Q: What does r2SCAN+rVV10 give for a shorted metal-ferroelectric-metal structure of Pca2_1 Hf₀.₅Zr₀.₅O₂(111) with Ru(0001) as top and bottom electrodes (6 cation planes thick, ordered alloy, hcp Ru strained to fit the film, abrupt single-domain model, polarization counted from cubic fluorite, with Nb in place of the metal of the electrode's first plane at its top interface, polarized away from the top interface, at the interface that the polarization points away from) (remark: not checked against measurements)?
A: The N_contacts/A for Hf(film)–Nb(electrode) is 15.5 per nm², the minimum distance between Hf in the film and Nb in the electrode is 3.08 Å and the average Hf–Nb contact length (Hf in the film, Nb in the electrode) is 3.36 Å.